Simulation summary

Q: What does vdW-DF-C09 give for TaNbO3Se (P31m)?
A: The density of states within about 0.4 eV of the Fermi level is 0.659 states/eV per atom.

Task: estimate the r²SCAN+SOC result for a neutral C-on-N antisite (next to 5 Hf and 1 Ti) in Hf3TiC2N2 (P4mm) (32-atom cell).
Answer: density of states within about 0.4 eV of the Fermi level 0.223 states/eV per atom

Task: estimate the GFN1-xTB (tight binding) result for a Ga_Si center (site 5 of 5) in carborundum (Cm, no. 8) (1 in 15) (remark: doubtful: this method may have relaxed the cell to another structure than the given one).
Answer: density of states within about 0.4 eV of the Fermi level 0.145 states/eV per atom

Q: What does DFT (LDA) give for a neutral C vacancy in HfZrCO (R3m) (28-atom cell)?
A: The density of states within about 0.4 eV of the Fermi level is 0.386 states/eV per atom.

Q: What does DFT-PBE give for a neutral Va_Zr center in HfZrN2 (P4/nmm, no. 129) (32-atom cell)?
A: The density of states within about 0.4 eV of the Fermi level is 0.257 states/eV per atom.

Q: What does DFT-PBE give for Hg substituting for In (next to 9 Al, 4 Cu and 2 In) in CuInAl (Amm2) (25% Hg)?
A: The density of states within about 0.4 eV of the Fermi level is 0.356 states/eV per atom.

Q: What does DFT-PBEsol give for In substituting for Al (site 2 of 3) in Hf8Al3Ge (P422) (1 in 6)?
A: The density of states within about 0.4 eV of the Fermi level is 0.822 states/eV per atom.

Task: estimate the DFT-PBE result for a neutral Va_Si center (next to 1 Co and 3 Ni) in CoNi4Si10 (Immm, no. 71) (30-atom cell).
Answer: density of states within about 0.4 eV of the Fermi level 0.250 states/eV per atom

Q: What does vdW-DF-C09 give for Ta2Nb3N5 (Amm2)?
A: The density of states within about 0.4 eV of the Fermi level is 0.100 states/eV per atom.

Q: What does DFT (LDA) give for Hf3Ti5N4 (Amm2, no. 38)?
A: The density of states within about 0.4 eV of the Fermi level is 0.497 states/eV per atom.

Task: estimate the DFT-PBEsol result for a neutral Ge_i center in Ge3C (P3m1, no. 156) (32-atom cell).
Answer: density of states within about 0.4 eV of the Fermi level 0.210 states/eV per atom

Task: estimate the PBE+D3(BJ) result for P substituting for S in 1T-TiS2 (P-3m1) (under +1.5% of biaxial strain in the (0001) plane, 1 in 18).
Answer: density of states within about 0.4 eV of the Fermi level 0.226 states/eV per atom

Task: estimate the DFT-PBE result for NbVW2 (P2/m, no. 10).
Answer: density of states within about 0.4 eV of the Fermi level 0.791 states/eV per atom

Q: What does DFT (LDA) give for CoVTe4 (P-6m2, no. 187)?
A: The density of states within about 0.4 eV of the Fermi level is 0.759 states/eV per atom, the spin polarisation near the Fermi level is -11.85 % and the largest spin moment on one atom is 0.820 μB.

Q: What does r²SCAN+D3(BJ) give for Ca3AuN (Pm-3m, no. 221)?
A: The density of states within about 0.4 eV of the Fermi level is 0.491 states/eV per atom.

Q: What does DFT-PBEsol give for gamma-TiCu (P4/nmm, no. 129)?
A: The density of states within about 0.4 eV of the Fermi level is 0.619 states/eV per atom.

Q: What does revPBE give for YTiZr2 (P3m1)?
A: The density of states within about 0.4 eV of the Fermi level is 1.317 states/eV per atom.

Q: What does DFT-PBEsol give for a K_Cs center in CsLaSi4 (C222_1, no. 20) (25% K)?
A: The density of states within about 0.4 eV of the Fermi level is 0.306 states/eV per atom.

Q: What does PW91 give for Cl substituting for S in Ni3S2 (R32) (under -3% of biaxial strain in the (0001) plane, 25% Cl)?
A: The density of states within about 0.4 eV of the Fermi level is 0.649 states/eV per atom.

Q: What does DFT-PBEsol give for Pb substituting for Hf (site 2 of 2) in Hf2Zr2TiN5 (R3m) (1 in 8)?
A: The density of states within about 0.4 eV of the Fermi level is 0.314 states/eV per atom.

Q: What does DFT (LDA) give for a neutral B_i center in δ-molybdenum mononitride (P6_3mc, no. 186) (32-atom cell)?
A: The density of states within about 0.4 eV of the Fermi level is 0.416 states/eV per atom.

Task: estimate the DFT-PBEsol result for Ti2WMoSi4 (Pmm2).
Answer: density of states within about 0.4 eV of the Fermi level 0.448 states/eV per atom

Task: estimate the DFT (r2SCAN) result for a Mo_Hf center in HfTi3 (P4/mmm, no. 123) (1 in 8).
Answer: density of states within about 0.4 eV of the Fermi level 1.526 states/eV per atom

Q: What does vdW-DF give for gamma-molybdenum monocarbide (P-6m2, no. 187)?
A: The density of states within about 0.4 eV of the Fermi level is 0.224 states/eV per atom.

Task: estimate the DFT-PBEsol result for SnGeSe4 (P2_1/c, no. 14).
Answer: density of states within about 0.4 eV of the Fermi level 0.232 states/eV per atom

Q: What does DFT (r2SCAN) give for a Ta_Ti center in HfZrTi2Si8 (Cm, no. 8) (25% Ta)?
A: The density of states within about 0.4 eV of the Fermi level is 0.300 states/eV per atom.

Q: What does PW91 give for a neutral Va_Si center (next to 2 Mo, 5 Si, 2 V and 1 W) in VWMo2Si8 (I-4m2, no. 119) (24-atom cell)?
A: The density of states within about 0.4 eV of the Fermi level is 0.462 states/eV per atom.

Task: estimate the vdW-DF-cx result for an As_Ge center (next to 2 Ge and 2 Sn) in Sn3SiGe2 (Imm2, no. 44) (10% As).
Answer: density of states within about 0.4 eV of the Fermi level 0.157 states/eV per atom

Q: What does DFT-PBEsol give for BaHf3O6 (R3m, no. 160)?
A: The density of states within about 0.4 eV of the Fermi level is 0.433 states/eV per atom.

Q: What does DFT (r2SCAN) give for RuCoIrNiSi8 (Pmm2)?
A: The density of states within about 0.4 eV of the Fermi level is 0.325 states/eV per atom.

Q: What does DFT-PBEsol give for Zr2IrPdNi4Si8 (Pm, no. 6)?
A: The density of states within about 0.4 eV of the Fermi level is 0.348 states/eV per atom and the energy of mixing from ZrPdNi2Si4 and ZrIrNi2Si4 in the Pm structure is -9.727 meV/atom.

Q: What does DFT (r2SCAN) give for a neutral Sc_Al center in MgSc4CdAl2 (R-3m, no. 166) (32-atom cell)?
A: The density of states within about 0.4 eV of the Fermi level is 0.815 states/eV per atom.